crystal, method, remark, static dielectric constant
"a-ZrO2-La2O3-TiO2 (20.5 mol% La2O3 and 12 mol% TiO2, balance ZrO2)", r2SCAN, a learned potential made the glass, 23.1
"a-TiO2-SiO2-Al2O3 (37 mol% SiO2 and 8.7 mol% Al2O3, balance TiO2)", r2SCAN, a learned potential made the glass, 12.1
amorphous Ta62Hf20Ti18 oxide, r2SCAN, a learned potential made the glass, 20.3
"a-Ta2O5-ZrO2 (47.3 mol% ZrO2, balance Ta2O5)", r2SCAN, a learned potential made the glass, 19.4
a-Zr0.7Si0.2Al0.1OxNy (N/(N+O) = 0.29), r2SCAN, a learned potential made the glass, 19.7
a-N43O10Si47 (2.589 g/cm3), r2SCAN, a learned potential made the glass, 8.21
amorphous B2O3-doped SiO2 (17 mol% B2O3), r2SCAN, a learned potential made the glass, 3.66
"a-ZnO-SnO2-Ga2O3 (36.5 mol% SnO2 and 17.6 mol% Ga2O3, balance ZnO)", r2SCAN, a learned potential made the glass, 13.2
amorphous Al51Zr30La19 oxide, r2SCAN, a learned potential made the glass, 15.2
amorphous Ta59Al18Zr18Si5 oxide, r2SCAN, a learned potential made the glass, 15.8
"a-ZnO-MgO-Al2O3-SnO2 (33 mol% MgO, 11 mol% SnO2 and 9.9 mol% Al2O3, balance ZnO)", r2SCAN, a learned potential made the glass, 11.1
"a-Al2O3-Nb2O5-HfO2-SiO2 (24.4 mol% Nb2O5, 23.5 mol% HfO2 and 8.4 mol% SiO2, balance Al2O3)", r2SCAN, a learned potential made the glass, 12.7